Simulation summary

Q: What does LDA give for a neutral V vacancy in MoVS2Se2 [P-6m2] (24-atom cell)?
A: The density of states within about 0.4 eV of the Fermi level is 0.448 states/eV per atom, the net spin moment of the cell is 0.000 μB and the largest spin moment on one atom is 0.000 μB.

Task: estimate the PBE result for La incorporated on the Y sublattice (La_Y) in yttrium hexaboride [Pm-3m, #221] (1 in 8).
Answer: density of states within about 0.4 eV of the Fermi level 0.126 states/eV per atom

Task: estimate the PBEsol result for neutral antisite Co on the Pt sublattice (Co_Pt) (next to 2 Co, 2 Pt and 6 Si) in CoPt2NiSi4 [Pm, #6] (32-atom cell).
Answer: density of states within about 0.4 eV of the Fermi level 0.277 states/eV per atom

Task: estimate the PBE result for Sc2FeO3S [P-6m2, #187].
Answer: density of states within about 0.4 eV of the Fermi level 0.203 states/eV per atom, spin polarisation near the Fermi level -71.96 % and largest spin moment on one atom 3.552 μB

Task: estimate the PBE+D3(BJ) result for Si7C4Ge3 [R3m, #160].
Answer: density of states within about 0.4 eV of the Fermi level 0.230 states/eV per atom

Task: estimate the PBE result for Si incorporated on the P sublattice (Si_P) (site 7 of 8) in TaNbP2 [Cm, #8] (6.25% Si).
Answer: density of states within about 0.4 eV of the Fermi level 0.264 states/eV per atom

Task: estimate the PBEsol result for Mn incorporated on the Mo sublattice (Mn_Mo) (site 1 of 2) in molybdenum mononitride [P6_3/mmc, #194] (under -0.8% of biaxial strain in the (0001) plane, 1 in 16).
Answer: density of states within about 0.4 eV of the Fermi level 0.424 states/eV per atom, spin polarisation near the Fermi level 12.67 %, net spin moment of the cell 2.652 μB and largest spin moment on one atom 2.462 μB

Task: estimate the rev-vdW-DF2 result for neutral antisite Pt on the Zr sublattice (Pt_Zr) (site 1 of 3) in Zr3PtS4Te4 [Pm, #6] (24-atom cell).
Answer: density of states within about 0.4 eV of the Fermi level 0.227 states/eV per atom

Task: estimate the PBEsol result for O substituting for S (5-fold site) in Co9S8 [I4/mmm] (1 in 16).
Answer: density of states within about 0.4 eV of the Fermi level 0.455 states/eV per atom

Q: What does r²SCAN+D3(BJ) give for Na3Li3ZnGa2 [Cm, #8]?
A: The density of states within about 0.4 eV of the Fermi level is 0.374 states/eV per atom.

Q: What does r2SCAN give for PbSi2Ge3 [P3m1]?
A: The density of states within about 0.4 eV of the Fermi level is 0.138 states/eV per atom.

Task: estimate the PBE+D3(BJ) result for Bi incorporated on the W sublattice (Bi_W) (site 2 of 2) in TaNbW2S8 [P1, #1] (1 in 4).
Answer: density of states within about 0.4 eV of the Fermi level 0.361 states/eV per atom

Task: estimate the revTPSS result for Mn4Ru2SiGe [P-4m2, #115] (remark: doubtful).
Answer: density of states within about 0.4 eV of the Fermi level 0.455 states/eV per atom and largest spin moment on one atom 2.743 μB

Q: What does r2SCAN give for Hf incorporated on the Mo sublattice (Hf_Mo) (site 1 of 2) in TaNbMo2P4 [Amm2, #38] (1 in 6)?
A: The density of states within about 0.4 eV of the Fermi level is 0.339 states/eV per atom.

Task: estimate the rSCAN result for W substituting for Mo (next to 5 Ge and 4 Si) in MoGeSi [Pmn21] (25% W).
Answer: density of states within about 0.4 eV of the Fermi level 0.105 states/eV per atom

Task: estimate the PBE result for a neutral Mo vacancy (V_Mo) in A15 trimolybdenum silicide (32-atom cell).
Answer: density of states within about 0.4 eV of the Fermi level 0.536 states/eV per atom

Q: What does PBE give for Zn incorporated on the Ni sublattice (Zn_Ni) in MnCoPdNi [Pmmm, #47] (25% Zn)?
A: The density of states within about 0.4 eV of the Fermi level is 1.074 states/eV per atom, the spin polarisation near the Fermi level is -31.04 %, the net spin moment of the cell is 23.2 μB and the largest spin moment on one atom is 3.381 μB.

Q: What does PBE give for Zn incorporated on the Au sublattice (Zn_Au) in Fe2Ni2AuCu [Pm, #6] (25% Zn)?
A: The density of states within about 0.4 eV of the Fermi level is 0.862 states/eV per atom, the spin polarisation near the Fermi level is -54.72 %, the net spin moment of the cell is 25.89 μB and the largest spin moment on one atom is 2.656 μB.

Task: estimate the LDA result for Ti2FeCo [P4/mmm, #123].
Answer: density of states within about 0.4 eV of the Fermi level 0.932 states/eV per atom and largest spin moment on one atom 0.065 μB

Q: What does r2SCAN give for Cd incorporated on the Mg sublattice (Cd_Mg) (site 3 of 3) in LiMg7 [P-6m2, #187] (under +0.5% of biaxial strain in the (0001) plane, 1 in 21)?
A: The density of states within about 0.4 eV of the Fermi level is 0.339 states/eV per atom.

Q: What does LDA give for a neutral Ni vacancy (V_Ni) in C15 ScNi2 (24-atom cell)?
A: The density of states within about 0.4 eV of the Fermi level is 0.830 states/eV per atom.

Task: estimate the PBEsol result for a neutral Si vacancy (V_Si) (next to 5 Si, 3 Ta and 2 W) in TaW2Si6 [C2/m, #12] (27-atom cell).
Answer: density of states within about 0.4 eV of the Fermi level 0.345 states/eV per atom

Q: What does PBE give for LuCo3B2 [P6/mmm, #191]?
A: The density of states within about 0.4 eV of the Fermi level is 0.572 states/eV per atom.

Q: What does PBE give for Cl substituting for Se (next to 1 Hf and 2 Ta) in a sheet of HfTaSe4 (6.25% Cl)?
A: The density of states within about 0.4 eV of the Fermi level is 0.323 states/eV per atom.